* rutile SnO2 in P42/mnm, interstitial Fe, charge +2, 4 unpaired electrons, no free-carrier scattering, 1e20 defects/cm³, averaged over directions: r²SCAN + T-matrix and Boltzmann transport (remark: this method missed its lab check on dopants that give free carriers; the defect's scattering is probably a little low; leaves out scattering by the defect's spin or reorientation) κL at 200 K 44.5 W/m-K, κL at 400 K 23.9 W/m-K, κL at 600 K 16.5 W/m-K
* zinc-blende ZnSe, Ge_Zn defect, neutral, 1e20 defects/cm³: HSE06 (partly with r²SCAN force constants) + T-matrix and Boltzmann transport (remark: the same calculation in r2SCAN missed its lab check; from a small supercell, whose images affect the defect strongly) κL at 200 K 13.8 W/m-K, κL at 400 K 7.80 W/m-K, κL at 600 K 5.28 W/m-K
* alpha-Ga₂O₃ in R-3c, Mg_Ga defect, charge +1, no free-carrier scattering, 1e20 defects/cm³, averaged over directions: HSE06 (partly with r²SCAN force constants) + T-matrix and Boltzmann transport (remark: the same calculation in r2SCAN missed its lab check on dopants that give free carriers; the defect's scattering is probably a little low) κL at 200 K 19.4 W/m-K, κL at 400 K 9.49 W/m-K, κL at 600 K 6.46 W/m-K
* 4H-SiC in P6₃mc, H_C defect, 4H polytype, quasi-cubic (k) C site, charge -1, H relaxed off the site, no free-carrier scattering, 1e20 defects/cm³, averaged over directions: HSE06 (partly with r²SCAN force constants) + T-matrix and Boltzmann transport (remark: the same calculation in r2SCAN missed its lab check on dopants that give free carriers; the defect's scattering is probably a little low; from a small supercell, whose images affect the defect strongly; rough, as an atom is too loosely held to be harmonic) κL at 200 K 119 W/m-K, κL at 400 K 82.2 W/m-K, κL at 600 K 65.7 W/m-K
* wurtzite GaN, Bi_Ga defect, charge +2, no free-carrier scattering, 1e20 defects/cm³, averaged over directions: r²SCAN + T-matrix and Boltzmann transport (remark: this method missed its lab check on dopants that give free carriers; the defect's scattering is probably a little low) κL at 200 K 122 W/m-K, κL at 400 K 73.8 W/m-K, κL at 600 K 55.7 W/m-K
* zinc-blende AlP in F-43m, interstitial F, charge -1, no free-carrier scattering, 1e20 defects/cm³: r²SCAN + T-matrix and Boltzmann transport (remark: this method missed its lab check on dopants that give free carriers; the defect's scattering is probably a little low; rough, as an atom is too loosely held to be harmonic) κL at 200 K 63.1 W/m-K, κL at 400 K 37.1 W/m-K, κL at 600 K 26.9 W/m-K
* wurtzite InN in P6₃mc, Y_In defect, neutral, 1e20 defects/cm³, averaged over directions: PBEsol (partly with r²SCAN force constants) + T-matrix and Boltzmann transport (remark: the same calculation in r2SCAN missed its lab check; the host's gap nearly or wholly closes in this functional) κL at 200 K 127 W/m-K, κL at 400 K 61.6 W/m-K, κL at 600 K 39.4 W/m-K